Q: What does DFT-r2SCAN give for a slab cut parallel to the (010) plane of TiGeSi (around 9 Å in thickness, indices relative to the ordered structure's axes, outermost Ge exchanged for V)?
A: The magnetic moment is 0.32 μB/atom.

Task: estimate the DFT-PBEsol result for Ba2ZrRuO6 (Fm-3m).
Answer: magnetic moment 0.20 μB/atom

Q: What does rVV10+U give for a slab cut parallel to the (001) plane of CoO (film thickness ~12 Å) (remark: not the ground state)?
A: The magnetic moment is 1.50 μB/atom.

Task: estimate the DFT-HSE06 result for a two-dimensional structure of FeBr3 (R-3) (2-layer stack).
Answer: magnetic moment 1.25 μB/atom